DFT results

## rhombohedral MgTiN2 (magnesium titanium nitride) (R-3m)
r2SCAN+rVV10 results
heat of formation: -1.6 eV per atom